First-principles data

DFT-LDA gives Ge3S2Se3Te (P3m1, No. 156) an average DOS within approximately ±0.2 eV of the Fermi level of 0.328 states/eV per atom.

HSE gives the Pt-Sn compound Pt5Sn (C2/m, No. 12) an average DOS within approximately ±0.2 eV of the Fermi level of 0.472 states/eV per atom, a Voigt–Reuss–Hill shear modulus of 43.83 GPa, a VRH Young's modulus of 123.9 GPa, a Poisson's ratio from the Hill-averaged bulk and shear moduli of 0.413, a polycrystalline longitudinal elastic wave velocity vl of 3.940 km s⁻¹ and a transverse wave speed cT in a polycrystalline solid of 1.514 km s⁻¹.